DFT results

La2Ni4AuSb3 in P-4m2, Hg_Au center, substitution level 1/4; SOGGA; substitution energy: 0.2 eV
SrAu2Ag2 in I4/mmm, Cu_Ag center, substitution level 1/10; r²SCAN+SOC; substitution energy: 0.3 eV
ordered ZnSe0.25Te0.75 in P-43m, As_Se center, substitution level 1/4; DFT (r2SCAN) (remark: doubtful); substitution energy: 1.7 eV
In2Ga3P3As2 in Cm, Cd_Ga center (site 2 of 3), substitution level 1/9; hybrid DFT (HSE06) (remark: doubtful); substitution energy: 1.3 eV
MgZnSn2As4 in I-4, Bi_Mg center, substitution level 1/5; DFT-PBEsol; substitution energy: 2.4 eV
Hg3SSe2 in Cm, Zn_Hg center (next to 1 S and 3 Se), substitution level 1/18; MS-PBEl (remark: doubtful: it includes the strain energy of another functional's geometry); substitution energy: -0.9 eV
Ca3Mn2O7 in Cmc21, H_O center (site 3 of 4), substitution level 1/28; DFT-PBEsol (remark: not the ground state); substitution energy: 2.6 eV
Sc4Ga3Si in Pmm2, In_Si center, substitution level 1/4; PET-OMat-S (machine-learned potential); substitution energy: 1.3 eV
RhCr3S6 in R-3, Sn substituting for Cr (site 2 of 2), 1 in 9; DFT-PBEsol; substitution energy: 1.8 eV
Hf3ZrCN3 in Pm-3m, As_N center, substitution level 1/12; DFT (r2SCAN); substitution energy: 5.2 eV
orthorhombic silicon diselenide, Mg_Si center, substitution level 1/12; rVV10 (remark: doubtful); substitution energy: 0.4 eV
In4Ga3As3Sb4 in P1, P_As center (next to 4 In), substitution level 1/6; r²SCAN+D3(BJ); substitution energy: 0.1 eV
Zr2CuP in Amm2, Ag substituting for Cu, 1 in 7; MACE-MPA-0 (machine-learned potential); substitution energy: 1.1 eV
MgFe6P4 in P-6m2, As_P center (6-fold site), substitution level 1/12; DFT (r2SCAN); substitution energy: 1.1 eV
Ti2Ir6B in Fm-3m, Sc substituting for Ti, 1 in 8; r²SCAN-L; substitution energy: -0.6 eV
NaInGe2O6 in C2/c, P substituting for O (2-fold site), 1 in 24; DFT (LDA) (remark: doubtful: it includes the strain energy of another functional's geometry); substitution energy: 5.5 eV
SnSi7C8 in C2, Ge substituting for C (site 1 of 4), 1 in 24; AM05 (remark: doubtful: it includes the strain energy of another functional's geometry); substitution energy: 3.2 eV
Sc2Rh3Sn2 in R3m, Bi_Sn center (11-fold site), substitution level 1/8; PET-OMat-S (machine-learned potential); substitution energy: 0.5 eV
cinnabar-type mercuric oxide, Pd_Hg center, substitution level 1/12; DFT (r2SCAN) (remark: doubtful: it includes the strain energy of another functional's geometry); substitution energy: 1.0 eV
Pt2PdAu9 in P4/mmm, Zn_Au center (site 2 of 4), substitution level 1/18; DFT-PBEsol; substitution energy: -1.1 eV
LaYNi4Ga2 in P-6m2, Cu_Ni center (next to 3 Ga, 1 La, 3 Ni and 3 Y), substitution level 1/16; SevenNet-0 (machine-learned potential); substitution energy: 0.2 eV
Y2Pd5Si2 in P4/mmm, Bi_Si center, substitution level 1/8; DFT (r2SCAN); substitution energy: 2.0 eV
K3YCl6 in R-3, I_Cl center, substitution level 1/18; hybrid DFT (HSE06); substitution energy: 1.0 eV
magnesium orthosilicate in P-3m1, Be_Si center, substitution level 1/6; r²SCAN+D3(BJ); substitution energy: 6.8 eV